Within r2SCAN, an O atom (bonded to 1 In and 2 Ga; 3.04 Å from the defect) at an O vacancy (charge +2; the missing O was bonded to 1 In and 2 Ga; nearest metals Ga at 1.9 Å, Ga at 2.0 Å, In at 2.6 Å, In at 3.0 Å and Zn at 3.5 Å) in underdense amorphous InGaZnO4 of density 5.24 g/cm³ (remark: not checked against measurements; a learned potential made the glass; without the cell's charged background, about 0.2 eV higher per unit of positive charge; with the core hole its sign may differ) is found to have a ΔE_B(O 1s, initial state) with respect to the pristine-film O average of 0.71 eV and a ΔE_B(O 1s, initial state) with respect to the same site in the defect-free cell of 0.24 eV.